Simulation summary

MACE-MPA-0 (machine-learned potential) predicts that Sc3ZnAl3Si2 [P-62m] has a polycrystalline shear modulus in the Voigt-Reuss-Hill approximation of 57.34 GPa, a Hill Young's modulus E_H of 143.5 GPa, an elastic stiffness coefficient c11 of 152.1 GPa, an elastic stiffness coefficient c12 of 60.40 GPa, an elastic stiffness coefficient c13 of 67.35 GPa and an elastic stiffness coefficient c33 of 173.4 GPa.
HISS predicts that triclinic MgHg₂STeSe [P1] has a polycrystalline shear modulus in the Voigt-Reuss-Hill approximation of 17.67 GPa, a Hill Young's modulus E_H of 47.60 GPa, a ν_H of 0.347, a polycrystalline P-wave velocity of 3.421 km s⁻¹, a polycrystalline shear wave velocity of 1.657 km s⁻¹ and a Debye temperature Θ_D from the average sound velocity of 181.4 K.
PET-OMAD-S (machine-learned potential) gives tetragonal AgIn₂PTe₂ [I-4m2] a polycrystalline shear modulus in the Voigt-Reuss-Hill approximation of 19.05 GPa, a Hill Young's modulus E_H of 50.72 GPa, a ν_H of 0.332, a polycrystalline P-wave velocity of 3.643 km s⁻¹, a polycrystalline shear wave velocity of 1.829 km s⁻¹ and a Debye temperature Θ_D from the average sound velocity of 195.9 K.
PET-OMat-S+D3(BJ) (machine-learned potential) predicts that Bi4SeS3Cl4 [Pm] has a polycrystalline shear modulus in the Voigt-Reuss-Hill approximation of 9.22 GPa, a Hill Young's modulus E_H of 24.64 GPa, a frequency of the highest optical mode at Γ in the computed cell of 291.6 cm^-1 and a ν_H of 0.336.
PET-OMat-S (machine-learned potential) gives orthorhombic Fe₂Pd₆Cu [Fmmm] a polycrystalline shear modulus in the Voigt-Reuss-Hill approximation of 53.70 GPa, a Hill Young's modulus E_H of 143.8 GPa, a ν_H of 0.339, a polycrystalline P-wave velocity of 4.597 km s⁻¹, a polycrystalline shear wave velocity of 2.271 km s⁻¹ and a Debye temperature Θ_D from the average sound velocity of 311.9 K.
PET-OMAD-S+D3(BJ) (machine-learned potential) gives orthorhombic Na₃BaCa₂Sb₂Bi [Amm2] a polycrystalline shear modulus in the Voigt-Reuss-Hill approximation of 23.39 GPa, a Hill Young's modulus E_H of 57.16 GPa, a frequency of the highest optical mode at Γ in the computed cell of 223.8 cm^-1, a mixing energy relative to Na₃Ba₃Sb₂Bi and Na₃Ca₃Sb₂Bi in the P-62m structure of 3.291 meV atom⁻¹, a ν_H of 0.222 and a polycrystalline P-wave velocity of 3.703 km s⁻¹.
SevenNet-0+D3(BJ) (machine-learned potential) predicts that rhombohedral YLuO₃ [R3c] has a polycrystalline shear modulus in the Voigt-Reuss-Hill approximation of 63.22 GPa, a Hill Young's modulus E_H of 166.0 GPa, an elastic stiffness coefficient c11 of 264.6 GPa, an elastic stiffness coefficient c12 of 138.0 GPa, an elastic stiffness coefficient c13 of 101.7 GPa and an elastic stiffness coefficient c33 of 170.6 GPa.
PET-OMat-S (machine-learned potential) gives orthorhombic Fe₃Ru₅Co₂Ni₄ [Amm2] a polycrystalline shear modulus in the Voigt-Reuss-Hill approximation of 109.7 GPa, a Hill Young's modulus E_H of 261.5 GPa, a frequency of the highest optical mode at Γ in the computed cell of 257.8 cm^-1, a ν_H of 0.192, a polycrystalline P-wave velocity of 5.317 km s⁻¹ and a polycrystalline shear wave velocity of 3.284 km s⁻¹.
PET-MAD-S 1.6+D3(BJ) (machine-learned potential) predicts that orthorhombic Sr₃AsSb [Pmmn] has a polycrystalline shear modulus in the Voigt-Reuss-Hill approximation of 22.87 GPa, a Hill Young's modulus E_H of 56.63 GPa, a ν_H of 0.238, a polycrystalline P-wave velocity of 3.904 km s⁻¹, a polycrystalline shear wave velocity of 2.289 km s⁻¹ and a Debye temperature Θ_D from the average sound velocity of 231.0 K.
MACE-MPA-0 (machine-learned potential) gives orthorhombic Ag₂Cu₃Al₈ [Cmmm] a polycrystalline shear modulus in the Voigt-Reuss-Hill approximation of 25.39 GPa, a Hill Young's modulus E_H of 69.40 GPa, a ν_H of 0.367, a polycrystalline P-wave velocity of 5.035 km s⁻¹, a polycrystalline shear wave velocity of 2.308 km s⁻¹ and a Debye temperature Θ_D from the average sound velocity of 303.1 K.
PET-MAD-S 1.6+D3(BJ) (machine-learned potential) predicts that orthorhombic FrZnI₃ [Cmc2₁] has a polycrystalline shear modulus in the Voigt-Reuss-Hill approximation of 6.53 GPa, a Hill Young's modulus E_H of 16.33 GPa, a ν_H of 0.250, a polycrystalline P-wave velocity of 1.927 km s⁻¹, a polycrystalline shear wave velocity of 1.113 km s⁻¹ and a Debye temperature Θ_D from the average sound velocity of 105.7 K.
MACE-MPA-0 (machine-learned potential) gives tetragonal BaPdP [I4₁md] a polycrystalline shear modulus in the Voigt-Reuss-Hill approximation of 26.93 GPa, a Hill Young's modulus E_H of 70.72 GPa, an elastic stiffness coefficient c11 of 93.84 GPa, an elastic stiffness coefficient c12 of 37.49 GPa, an elastic stiffness coefficient c13 of 47.37 GPa and an elastic stiffness coefficient c33 of 123.6 GPa.
MEAM (force field) predicts that rhombohedral Fe₃Co₃Ni [R3m] has a polycrystalline shear modulus in the Voigt-Reuss-Hill approximation of 68.94 GPa, a Hill Young's modulus E_H of 184.5 GPa, an elastic stiffness coefficient c11 of 302.4 GPa, an elastic stiffness coefficient c12 of 141.4 GPa, an elastic stiffness coefficient c13 of 124.5 GPa and an elastic stiffness coefficient c33 of 327.8 GPa.
GGA-PBEsol gives monoclinic MgZn₃Se₂Te₂ [Cm] a polycrystalline shear modulus in the Voigt-Reuss-Hill approximation of 20.83 GPa, a Hill Young's modulus E_H of 54.95 GPa and a ν_H of 0.319.
SevenNet-0 (machine-learned potential) gives tetragonal VMo₈ [I4/mmm] a polycrystalline shear modulus in the Voigt-Reuss-Hill approximation of 15.21 GPa, a Hill Young's modulus E_H of 44.70 GPa, an elastic stiffness coefficient c11 of 312.9 GPa, an elastic stiffness coefficient c12 of 212.0 GPa, an elastic stiffness coefficient c13 of 210.9 GPa and an elastic stiffness coefficient c33 of 314.4 GPa.
PET-OMat-S (machine-learned potential) predicts that BaRh3Zn2 [P6/mmm] has a polycrystalline shear modulus in the Voigt-Reuss-Hill approximation of 45.82 GPa, a Hill Young's modulus E_H of 119.9 GPa, an elastic stiffness coefficient c11 of 157.7 GPa, an elastic stiffness coefficient c12 of 77.38 GPa, an elastic stiffness coefficient c13 of 71.55 GPa and an elastic stiffness coefficient c33 of 182.7 GPa.
PET-MAD-S 1.6 (machine-learned potential) gives tetragonal Hf₄P₅ [I4/m] a polycrystalline shear modulus in the Voigt-Reuss-Hill approximation of 80.48 GPa, a Hill Young's modulus E_H of 192.9 GPa, an elastic stiffness coefficient c11 of 251.7 GPa, an elastic stiffness coefficient c12 of 38.60 GPa, an elastic stiffness coefficient c13 of 17.94 GPa and an elastic stiffness coefficient c33 of 308.1 GPa.
HSE predicts that tetragonal MgPbP₂ [I-42d] has a polycrystalline shear modulus in the Voigt-Reuss-Hill approximation of 26.43 GPa, a Hill Young's modulus E_H of 68.54 GPa, an elastic stiffness coefficient c11 of 77.50 GPa, an elastic stiffness coefficient c12 of 44.72 GPa, an elastic stiffness coefficient c13 of 45.37 GPa and an elastic stiffness coefficient c33 of 79.86 GPa.
PET-OMat-S (machine-learned potential) predicts that tetragonal Ag₂FeCuAs₂O₈ [P-4] (remark: doubtful: it relaxed to a cell whose proportions differ from the given one's by over 8%) has a polycrystalline shear modulus in the Voigt-Reuss-Hill approximation of 14.81 GPa, a Hill Young's modulus E_H of 40.42 GPa, a frequency of the highest optical mode at Γ in the computed cell of 755.6 cm^-1, a ν_H of 0.364, a polycrystalline P-wave velocity of 3.808 km s⁻¹ and a polycrystalline shear wave velocity of 1.759 km s⁻¹.
PET-OMAD-S (machine-learned potential) predicts that tetragonal HfZr₃Pt₄Pd₈ [I4/mmm] has a polycrystalline shear modulus in the Voigt-Reuss-Hill approximation of 93.50 GPa, a Hill Young's modulus E_H of 241.5 GPa, a frequency of the highest optical mode at Γ in the computed cell of 193.5 cm^-1, a mixing energy relative to HfPtPd₂ and ZrPtPd₂ in the P4/mmm structure of -0.383 meV atom⁻¹, a ν_H of 0.291 and a polycrystalline P-wave velocity of 4.798 km s⁻¹.
rVV10 gives CoSeCl [C2/m] (remark: doubtful: it relaxed to a cell whose proportions differ from the given one's by over 8%) a polycrystalline shear modulus in the Voigt-Reuss-Hill approximation of 21.64 GPa, a Hill Young's modulus E_H of 55.34 GPa and a ν_H of 0.279.
PET-OMat-S (machine-learned potential) predicts that monoclinic NiPd₃Pt₄Sn₄ [Cm] has a polycrystalline shear modulus in the Voigt-Reuss-Hill approximation of 38.45 GPa, a Hill Young's modulus E_H of 104.8 GPa, a frequency of the highest optical mode at Γ in the computed cell of 200.5 cm^-1, a ν_H of 0.362, a polycrystalline P-wave velocity of 3.715 km s⁻¹ and a polycrystalline shear wave velocity of 1.727 km s⁻¹.
PET-OMat-S (machine-learned potential) predicts that tetragonal CaAuZn₃ [I4mm] has a polycrystalline shear modulus in the Voigt-Reuss-Hill approximation of 12.53 GPa, a Hill Young's modulus E_H of 35.10 GPa, an elastic stiffness coefficient c11 of 62.86 GPa, an elastic stiffness coefficient c12 of 51.17 GPa, an elastic stiffness coefficient c13 of 58.32 GPa and an elastic stiffness coefficient c33 of 85.79 GPa.
PET-OMat-S (machine-learned potential) predicts that tetragonal PdPt₂Si₂ [P4/mbm] has a polycrystalline shear modulus in the Voigt-Reuss-Hill approximation of 35.69 GPa, a Hill Young's modulus E_H of 100.6 GPa, an elastic stiffness coefficient c11 of 235.0 GPa, an elastic stiffness coefficient c12 of 156.8 GPa, an elastic stiffness coefficient c13 of 165.7 GPa and an elastic stiffness coefficient c33 of 215.4 GPa.